DFT (PBEsol) predicts that the magnesium nitride Mg3N2 (P63/mmc, No. 194) has a compression modulus of 113 GPa.
PET-OMat-S (machine-learned potential) gives the Mg-La-Sn compound Mg2La3Sn (Cmmm, No. 65) a compression modulus of 39 GPa.
MACE-MPA-0 (machine-learned potential) predicts that the Ru-Pd-Ga compound RuPdGa2 (Fm-3m, No. 225) has a compression modulus of 178 GPa.
HSE06 hybrid DFT gives the barium magnesium silicide Ba2Mg3Si (R-3m, No. 166) a compression modulus of 30 GPa.
PET-OMat-S (machine-learned potential) predicts that the Ti-Rh-Ga compound TiRh2Ga (I4/mmm, No. 139) has a compression modulus of 194 GPa.
PET-MAD-S 1.6 (machine-learned potential) gives MgCuAgHfTe4 (I-4, No. 82) a compression modulus of 45 GPa.
r2SCAN+D3(BJ) predicts that At2I (C2) has a compression modulus of 11 GPa.
PET-OMat-S (machine-learned potential) gives Sc4C2SbAs (P-6m2, No. 187) a compression modulus of 101 GPa.
DFT (PBEsol) gives the calcium cobalt boride CaCo3B2 (P6/mmm, No. 191) a compression modulus of 202 GPa.
DFT (PBEsol) predicts that CaY2Pt2Au (I4mm) has a compression modulus of 88 GPa.
DFT (PBEsol) gives the V-Ag compound VAg2 (P6/mmm, No. 191) (remark: not the ground state; doubtful) a compression modulus of 151 GPa.
MACE-MPA-0 (machine-learned potential) predicts that In2GaAlP3Bi (Cm) has a compression modulus of 62 GPa.
SevenNet-0 (machine-learned potential) predicts that the Hf-Zr-Pd-Ag compound HfZrPd3Ag (Imm2, No. 44) has a compression modulus of 146 GPa.
rVV10 predicts that the titanium selenide TiSe3 (P21/m, No. 11) has a compression modulus of 35 GPa.
MACE-MPA-0 (machine-learned potential) predicts that ordered Ta1.5Nb0.5Mn (Fmm2, No. 42) has a compression modulus of 237 GPa.
DFT-LDA gives the Ba-Mg-In compound BaMgIn2 (Fm-3m, No. 225) a compression modulus of 39 GPa.